DFT results

Q: What does DFT (PBE) give for Ni3CuSn2 (P-6m2)?
A: The ρ is 9.127 g cm⁻³, the average distance from each atom to its closest neighbor is 2.555 Å, the cell parameter a is 4.323 Å, the unit-cell parameter c is 5.362 Å and the ⟨d⟩ from the Sn site to its 11 NNs is 2.714 Å.

Q: What does DFT (PBEsol) give for BaMn2As2 (I4/mmm) (remark: not the ground state)?
A: The ρ is 6.782 g cm⁻³, the average distance from each atom to its closest neighbor is 2.562 Å, the cell parameter a is 3.833 Å, the unit-cell parameter c is 13.24 Å and the ⟨d⟩ from the As site to its 4 NNs is 2.374 Å.

Q: What does DFT (PBEsol) give for HfZrS4 (Pc)?
A: The ρ is 5.613 g cm⁻³, the average distance from each atom to its closest neighbor is 2.516 Å, the cell parameter a is 6.009 Å, the length of lattice vector b is 6.325 Å, the unit-cell parameter c is 6.273 Å and the conventional unit-cell parameter β is 99.05 degrees.

Q: What does r2SCAN meta-GGA give for ordered W$_{0.5}$Mo$_{0.5}$O$_3$ (No. 225) (biaxial ε$_∥$ = -1.2%, (001) plane)?
A: The ρ is 5.803 g cm⁻³, the average distance from each atom to its closest neighbor is 1.870 Å, the smallest first-neighbour distance of molybdenum is 1.861 Å, the longest Mo bond length in the first coordination shell is 1.927 Å and the out-of-plane strain normal to (001) is 0.322 %.